First-principles data

[PBEsol] hexagonal K3Cl2Br (space group P-6m2, no. 187), P-6m2-ordered, unlike-pair fraction 19% (remark: doubtful: it includes the strain energy of another functional's geometry): energy relative to the P-6m2 ordering with 38% unlike pairs = -1.426 meV atom⁻¹